DFT results

Crystal, Space group, Theory, Result
Ag₄Zn₃Al₂, P-1, DFT (r2SCAN), formation enthalpy -0.04 eV per atom
CaTi₂O₅(041), Cmcm, DFT (r2SCAN), surface formation energy 0.96 J m⁻²
Ac₄P₃S, Cmmm, DFT (r2SCAN), formation enthalpy -1.94 eV per atom
Ruddlesden-Popper Ba₂SnO₄, -, DFT (r2SCAN), "proportion of the positive part of the thermal expansion coefficient α at 300 K cancelled by phonons with Grüneisen parameter γ < 0, from the r2SCAN functional 2 %; αV/3 at 300 K (r2SCAN, full QHA) 11.0 ppm/°C; r2SCAN thermal pressure coefficient between 300 and 1000 K 3.64 MPa/K"